1. clean p(2×2)-reconstructed Si0.5Ge0.5(100) surface with asymmetric dimers, Xe atom (no bond to the surface) of reacted XeF2 (split into Xe (with no bond to the surface) and 2 × F (on Si)), surface coverage 0.82 nm⁻²: r2SCAN ΔSCF on r2SCAN+rVV10 geometries (remark: its lab check passed, but had no case like this; one random arrangement of the alloy; other products may be lower) BE(Xe 3d5/2) relative to E_vac of the surface prior to adsorption (single-line experimental calibration) 675.27 eV